{"formula": "α-alumina", "sg": "R-3c, No. 167", "case": "Ca at the Al position next to Cl at the O position, charge +1, spin 1/2, about C1 symmetry, nucleus: Al with 6 O at 1.78 to 2.22 Å, 2.22 Å from the atom with the most spin", "xc": "PBEsol on HSE06 geometries", "²⁷Al quadrupolar coupling constant [MHz]": -7.65, "spin-up minus spin-down electron count in the atom's Voronoi cell [electrons]": -0.002}